First-principles data

HfIrCu in Cmcm, (010)-plane biaxial strain: -1.6%; DFT (r2SCAN); lattice parameter along the a axis 4.127 Å; cell parameter along the b axis 9.261 Å; lattice parameter c 4.977 Å; density 15.16 g cm⁻³; average nearest-neighbor distance 2.589 Å; shortest bond length from Ir to its first coordination sphere 2.580 Å
MoNi5 in Cmmm, under 8 GPa pressure; DFT (r2SCAN); lattice parameter along the a axis 3.530 Å; cell parameter along the b axis 10.43 Å; lattice parameter c 3.540 Å; density 9.925 g cm⁻³; average nearest-neighbor distance 2.459 Å; shortest bond length from Mo to its first coordination sphere 2.462 Å
NiSbAs in Pmn2_1; DFT (r2SCAN); lattice parameter along the a axis 3.733 Å; cell parameter along the b axis 4.938 Å; lattice parameter c 6.054 Å; density 7.600 g cm⁻³; average nearest-neighbor distance 2.420 Å
WMo2Mn in Imm2; DFT (r2SCAN); lattice parameter along the a axis 4.339 Å; cell parameter along the b axis 4.340 Å; lattice parameter c 6.141 Å; density 12.37 g cm⁻³; average nearest-neighbor distance 2.658 Å; average distance between Mn and its 8 nearest neighbours 2.658 Å